First-principles data

compound	space group	case	theory	remark	result
cubic MoAl12	Im-3	r²SCAN geometry	DFT-r2SCAN	-	ballistic conductance per unit area across the (001) plane 0.334 ×10¹⁵ S/m²; ballistic conductance per unit area across the (110) plane 0.349 ×10¹⁵ S/m²; ballistic conductance per unit area across the (111) plane 0.345 ×10¹⁵ S/m²
hexagonal InTaS2	P63/mmc	r²SCAN geometry	DFT-r2SCAN	without dispersion, so weakly bound layers or chains may lie too far apart	ballistic conductance per unit area across the (0001) plane 0.215 ×10¹⁵ S/m²; ballistic conductance per unit area across the (10-10) plane 0.375 ×10¹⁵ S/m²; ballistic conductance per unit area across the (11-20) plane 0.370 ×10¹⁵ S/m²; ballistic conductance per unit area across the (10-11) plane 0.379 ×10¹⁵ S/m²
PdTe2	P-3m1	r2SCAN structure	DFT-r2SCAN	without dispersion, so weakly bound layers or chains may lie too far apart	ballistic conductance per unit area across the (0001) plane 0.521 ×10¹⁵ S/m²; ballistic conductance per unit area across the (10-10) plane 0.554 ×10¹⁵ S/m²; ballistic conductance per unit area across the (11-20) plane 0.558 ×10¹⁵ S/m²; ballistic conductance per unit area across the (10-11) plane 0.540 ×10¹⁵ S/m²
LaMg2Cu9	P63/mmc	r2SCAN structure	DFT-HSE06	-	ballistic conductance per unit area across the (0001) plane 0.409 ×10¹⁵ S/m²; ballistic conductance per unit area across the (10-10) plane 0.351 ×10¹⁵ S/m²; ballistic conductance per unit area across the (11-20) plane 0.357 ×10¹⁵ S/m²; ballistic conductance per unit area across the (10-11) plane 0.364 ×10¹⁵ S/m²